## the third transition state in the aqueous cleavage of the Si-O bond of Si-OH at a corner of the cage Si4O6, whose other corners bear H (a cluster model of SiO2) by OH⁻, 3 further explicit waters, etchant at 1 mol/L, associative path; at this point: Si-O breaks
ωB97M-V/SMD//B3LYP-D4 results
Si-O Wiberg bond order (bond to the leaving group): 0.14
intrinsic atomic orbital charge on the central Si: 1.82 e
intrinsic atomic orbital charge on the leaving O: -0.76 e

## first saddle point along the Si–O bond-breaking path for Si(OH)₂F-OSiH₃ (SiO₂ cluster model) + H2O in the aqueous phase, 2 further explicit waters, in pure water, associative path; at this point: Si-O forms
ωB97M-V/SMD//B3LYP-D4 results
Si-O Wiberg bond order (bond to the leaving group): 0.72
intrinsic atomic orbital charge on the central Si: 1.96 e
intrinsic atomic orbital charge on the leaving O: -1.02 e
Si-O Wiberg bond order (forming bond): 0.21

## third transition state in the aqueous cleavage of the Si-O bond of SiF3-OGa(OH)2(H2O) (a cluster model of a silicate of Ga) by F⁻, 3 further explicit waters, etchant at 1 mol/L, associative path; at this point: Si-O forms
ωB97M-V/SMD//B3LYP-D4 results
Si-O Wiberg bond order (bond to the leaving group): 0.58
intrinsic atomic orbital charge on the central Si: 2.05 e
intrinsic atomic orbital charge on the leaving O: -0.84 e
Si-O Wiberg bond order (forming bond): 0.06

## second intermediate in the aqueous cleavage of the Si-O bond of Si(NH2)3-OSiH3 (a cluster model of silicon oxynitride) by H2F3⁻, 3 further explicit waters, etchant at 1 mol/L, associative path; at this point: adduct
ωB97M-V/SMD//B3LYP-D4 results
Si-O Wiberg bond order (bond to the leaving group): 0.70
intrinsic atomic orbital charge on the central Si: 1.84 e
intrinsic atomic orbital charge on the leaving O: -1.02 e
Si-F Wiberg bond order (new bond): 0.50

## first intermediate for cleavage by aqueous F⁻ of the Si–O bond joining SiF₃ to OSiH₃ in a SiO₂ cluster model, 6 further explicit waters, etchant at 1 mol/L, associative path; at this point: adduct
ωB97M-V/SMD//B3LYP-D4 results
Si-O Wiberg bond order (bond to the leaving group): 0.68
intrinsic atomic orbital charge on the central Si: 2.04 e
intrinsic atomic orbital charge on the leaving O: -1.01 e

## intermediate, Si-O cleavage in Si(OSiH₃)(CH₃)₂-OSiH₃ by H₂F₃⁻ (aq), low-k OSG cluster model, 3 further explicit waters, etchant at 1 mol/L, associative path; at this point: adduct
ωB97M-V/SMD//B3LYP-D4 results
Si-O Wiberg bond order (bond to the leaving group): 0.34
intrinsic atomic orbital charge on the central Si: 1.70 e
intrinsic atomic orbital charge on the leaving O: -0.90 e
Si-F Wiberg bond order (new bond): 0.44

## the third transition state in the aqueous cleavage of the Si-O bond of Si(OSi(OH)3)F2-OSi(OH)3 (a cluster model of SiO2) by water (helped by H3PO4), 3 further explicit waters, etchant at 1 mol/L, associative path; at this point: H transfer
ωB97M-V/SMD//B3LYP-D4 results
Si-O Wiberg bond order (bond to the leaving group): 0.44
intrinsic atomic orbital charge on the central Si: 1.98 e
intrinsic atomic orbital charge on the leaving O: -0.93 e

## second intermediate in the aqueous cleavage of the Si-O bond of Si(CH3)(OH)2-OSiH3 (a cluster model of a low-k organosilicate) by HF, 2 further explicit waters, etchant at 1 mol/L, associative path; at this point: adduct
ωB97M-V/SMD//B3LYP-D4 results
Si-O Wiberg bond order (bond to the leaving group): 0.30
intrinsic atomic orbital charge on the central Si: 1.84 e
intrinsic atomic orbital charge on the leaving O: -0.85 e
Si-F Wiberg bond order (new bond): 0.52

## second transition state in the aqueous cleavage of the Si-O bond of Si(CH3)2(OH)-OSi(OH)3 (a cluster model of a low-k organosilicate) by two HF, 3 further explicit waters, etchant at 1 mol/L, its parts already together, associative path; at this point: Si-O breaks and 2 H transfers
ωB97M-V/SMD//B3LYP-D4 results
Si-O Wiberg bond order (bond to the leaving group): 0.36
intrinsic atomic orbital charge on the central Si: 1.72 e
intrinsic atomic orbital charge on the leaving O: -0.94 e